Within RPA@r2SCAN, BaSbP2 (space group C2/m) is found to have a formation energy from the elements of -0.7 eV/atom.

Within GGA-PBEsol, a Ru substitutional on Si (site 1 of 3) in beta′-Mg9Si5 (1 out of 10) is found to have a substitution energy E_sub of 1.9 eV.

Within TM, Ti3NbNi4 (space group I4mm) is found to have a near-Fermi-level density of states (DOS, window half-width ≈ 0.4 eV) of 0.963 states/eV per atom.

Within HISS, neutral Ca on the Cu site (4-fold site) in Ca2Cu3ZnGe4 (space group P-4m2) (30-atom host supercell) is found to have a near-Fermi-level density of states (DOS, window half-width ≈ 0.4 eV) of 0.253 states/eV per atom.

Within r2SCAN+rVV10, a (10-11) slab of Cr2Pd2C (space group R-3m) (t_film = 4.8 Å) (remark: doubtful: the run may have ended in a false, metastable or unconverged electronic or spin state) is found to have a workfunction of 4.5 eV.

Mg6AuGa (space group I4/mmm) was studied in PET-MAD-S 1.6 (machine-learned potential), where its V/N equals 20 Å³/atom.

Within DFT-LDA, a Nb substitutional on Ta in D022 TaAl3 (1 out of 9) (remark: doubtful: it includes the strain energy of another functional's geometry) is found to have a substitution energy E_sub of -0.4 eV.

Within r²SCAN, a Zn substitutional on Pd in Ti6PdAu (space group Pm-3) (1 out of 4) is found to have a substitution energy E_sub of 0.7 eV.

Within GGA-PBEsol, CaNiGa6 (space group P4/mmm) (remark: doubtful: the average over energy may be far from the value at the Fermi level itself, and can even change the other way) is found to have a near-Fermi-level density of states (DOS, window half-width ≈ 0.4 eV) of 0.278 states/eV per atom.

Within r²SCAN, a (110) slab of eta-Mn3N2 (t_film = 5.9 Å) (remark: not the ground state) is found to have a workfunction of 3.6 eV.

Ag substituting for Sr in SrCa2WN4 (space group Pmn21) (1 in 4) was studied in MACE-MPA-0 (machine-learned potential), where its substitution energy E_sub equals 3.5 eV.

Within GGA-PBEsol, the (100) surface of paramontroseite VO2 (space group Pnma) (4.6 Å film) is found to have a surface energy of 0.5 J/m².

A (100) slab of Mg2HgZn2Te5 (space group Imm2) (t_film = 8.9 Å) was studied in HSE, where its theoretical lowest direct bandgap equals 2.511 eV.

A neutral Ga-on-Al antisite in InGa5Al2N8 (space group C222) (32-atom cell, from the pure elements) was studied in GGA-PBEsol, where its energy of formation equals 1.7 eV.

Within r2SCAN+SOC, a (001) slab of IrRh2 (space group I41/amd) (t_film = 5.7 Å) is found to have a workfunction of 5.2 eV.

A neutral Ge vacancy (site 3 of 4) in SiGe (space group R3) (silicon-rich, 48 atoms/cell) was studied in HSE (remark: doubtful: it includes the strain energy of another functional's geometry), where its energy of formation equals 3.5 eV.